When the isolated neutral Ge–Au diatomic system (lowest-energy electronic solution found, vs. two non-interacting atoms) is calculated with scalar-relativistic CCSD(T) (remark: not checked against measurements), the interaction energy at a separation of 1.5 Å is 17.55 eV, the interaction energy at a separation of 1.6 Å is 9.698 eV, the interaction energy at a separation of 1.8 Å is 1.530 eV, the interaction energy at a separation of 2 Å is -1.621 eV and the interaction energy at a separation of 2.2 Å is -2.633 eV.
We ran scalar-relativistic CCSD(T) on the isolated neutral Li–Ga diatomic system (lowest-energy electronic solution found, vs. two non-interacting atoms) (remark: not checked against measurements) and found that its interaction energy at a separation of 0.07 Å is 11313.2 eV, its interaction energy at a separation of 0.1 Å is 6624.6 eV, its interaction energy at a separation of 0.125 Å is 4620.6 eV, its interaction energy at a separation of 0.15 Å is 3365.5 eV, its interaction energy at a separation of 0.2 Å is 1923.3 eV and its interaction energy at a separation of 0.25 Å is 1180.0 eV.